ωB97M-V/SMD//B3LYP-D4 with no outer waters predicts that the aqueous conversion of [Co(NH2OH)2(H2O)4]²⁺ (octahedral, quartet, ligand bound by 1 O on N and 1 amine N, protonated at O on N and amine N) to [Co(NH2OH)2(H2O)3]²⁺ (square pyramidal, quartet, ligand bound by 1 O on N and 1 amine N, protonated at O on N and amine N) (balanced by liquid water; ligand, in any protonation state: hydroxylamine) (remark: not checked against measurements) has a standard Gibbs free energy change at 25 °C of 24.5 kJ mol⁻¹.

rev-vdW-DF2//r2SCAN+rVV10 gives the reaction MoO2Cl2 → MoO2Cl* + Cl* at a full inhibitor layer of trimethoxy(phenyl)silane (bound by SiPh(OMe)3 → SiC9H13O3* + ½ H2; 1.3 per nm²) on bare molybdenum(110) (1.54 nm² periodic slab model) (remark: not checked against measurements) a reaction energy to the adsorbed products, relative to the separated reactants of -4.66 eV.

PBEsol + dilute-defect thermodynamics with r2SCAN vibrations predicts that a Si_{Ti} center in hexagonal Ti₅Si₃ (P6₃/mcm, No. 193) (Wyckoff multiplicity 4, site symmetry 3.2) (remark: not checked against measurements) has a lg cd at thermal equilibrium, 400 °C, stoichiometric material, cd per lattice site of -23.3, a lg cd at thermal equilibrium, 400 °C, +0.2 at.% Si off stoichiometry, cd per lattice site of -10.5 and a lg cd at thermal equilibrium, 400 °C, +0.2 at.% Ti off stoichiometry, cd per lattice site of -31.3.

ωB97M-V//ωB97X-D3(BJ) predicts that gaseous InH(OH)⁻ (anion of: hydrido(hydroxo)indium) has a ground state multiplicity M of 1.

r2SCAN+rVV10 gives the reaction Si2H6(g) → SiH3* + SiH3* (dissociative adsorption) at the two atoms of one dimer (bare Si and bare Si) on otherwise H-covered Si0.75Ge0.25(001)-2×1, strained to the lattice of Si (−1.0%) (2.36 nm² cell) (remark: one random arrangement of the alloy) a change in activation energy on including ZPE, with the adsorbed state as the initial state of -0.07 eV, a difference in zero-point energy between the transition state and the separated reactants of -0.04 eV, a change in the pre-reaction adsorption energy on including ZPE of 0.03 eV and a zero-point energy correction to the reaction energy from the separated reactants to the product of 0.04 eV.

r²SCAN predicts that an O atom (bonded to 2 In and 2 Ga; 2.95 Å from the defect) at an O vacancy holding one H (charge +1; as H on metal; the missing O was bonded to 3 In; nearest metals In at 1.9 Å, In at 2.1 Å, In at 2.1 Å, Zn at 3.2 Å and Zn at 3.4 Å) in amorphous InGaZnO4 of low density (4.75 g/cm³) (remark: such values missed their lab check; a learned potential made the glass) has a ¹⁷O C_Q of 1.91 MHz and a quadrupolar asymmetry parameter ηQ of 0.88.

r2SCAN+rVV10 predicts that one Ni atom on suspended single-layer 1T-PtS₂ with a closest-spaced pair of V_S, one per face (remark: not checked against measurements; the empty opening is metastable; assumes that the spin changes freely; leaving the opening costs more) has a permeation barrier across the sheet, referenced to the landing site of 1.04 eV.

r2SCAN+rVV10 gives a vacant O site at the 180° domain wall lying in the (010) plane of the polar o-phase (Pca2₁) of Hf₀.₅Zr₀.₅O₂ (unchanged tetragonal pattern, no offset of the polar layers, alternating (001) cation layers, defect of charge 0 at (0.25, 0.75, 0.25) in the nonpolar parent's unit cell, 3-coordinated O site, one defect per 53 Å² of domain wall) (remark: not checked against measurements) a defect–wall interaction energy, with attraction counted as positive of 0.074 eV and an abs(ΔE) between the two domains of 0.028 eV.

rev-vdW-DF2 gives the band of the antisymmetric P-H stretch of PH2 bonded to Si (one mode per cell) at the reacting site after the step PH3(g) → PH2* + H* (at two neighbouring top atoms (bare Si and bare Si)) on otherwise H-covered Si(111) (1.2 nm² cell) (remark: the product may have lower forms) a mean length of the bonds involved in the stretch of 1.436 angstrom.

r2SCAN+rVV10 predicts that the reaction P-O + HCl → P-Cl + H-O of one molecule with one P-O bond in Si₃₂P₄O₇₄ supercell representing PSG with Si/P = 8 (single representative site, bond length 1.57 Å, bond angle 134° at the leaving O, nearest neighbors 4 O for the attacked P and 1 P and 1 Si for the leaving O) (remark: this method missed its lab check on reaction energies; the glass is a bond-switching model) has an energy of reaction from the separated gas molecule and glass, negative when energetically favored of 0.43 eV.

ωB97M-V//ωB97X-D3(BJ) predicts that the gas-phase dissociative ionization e⁻ + VCl3(OEt) → VCl2(OEt)⁺ + Cl + 2 e⁻ (remark: not checked against measurements) has a thermochemical onset at 0 K of 11.55 eV.

r²SCAN predicts that Au at the Σ5 (210)[001] symmetric tilt grain boundary in fcc Cu (one solute atom per 0.86 nm²) (remark: only its sign was checked against measurements) has a change in Griffith work of interfacial separation per solute atom (Rice-Wang, negative if embrittling), solute kept at the site where cleavage finds it of -0.03 eV and a segregation-induced change in ideal work of fracture per unit area, solute staying at its as-cleaved site of -0.01 J m-2.

r2SCAN+rVV10//rev-vdW-DF2 gives CH₃CH₂CH₃ on the N/Ti-terminated (100) surface of TiN (remark: the same calculation in rev-vdW-DF2 missed its lab check on binding energies) a harmonic Gibbs free energy of adsorption at 10 Pa and 200 °C of 0.67 eV, a harmonic Gibbs free energy of adsorption at 10 Pa and 300 °C of 0.89 eV and a harmonic Gibbs free energy of adsorption at 10 Pa and 400 °C of 1.11 eV.

r2SCAN+rVV10 predicts that SiH₃(NiPr₂) on the 0.25 ML hcp-O (2×2) precovered Ru(0001) surface (coverage 0.99 per nm², reacted: split into SiC6H14N (on O and Ru) and 3 × H (on Ru), 3 Si-H bonds opened) (remark: not checked against measurements; other products may be lower) has a reactive adsorption energy E_ads vs. gas-phase adsorbate (more negative = stronger binding) of -3.73 eV.

optB88-vdW//rev-vdW-DF2 predicts that PH₃(ads) on Si-terminated MoSi₂(112), tetragonal phase (remark: the same calculation in rev-vdW-DF2 missed its lab check on binding energies) has a harmonic Gibbs free energy of adsorption at 10 Pa and 200 °C of 0.52 eV, a harmonic Gibbs free energy of adsorption at 10 Pa and 300 °C of 0.73 eV and a harmonic Gibbs free energy of adsorption at 10 Pa and 400 °C of 0.95 eV.

HISS predicts that interstitial B in monoclinic HfO2 (P21/c) (net spin 0 μB at charge +3 and 1 μB at charge +2, in a metastable form at charge +2) (remark: one charge is never the lowest (negative U); such values missed their lab check) has a Franck-Condon photoionization energy for electron release from charge +2 of 2.09 eV.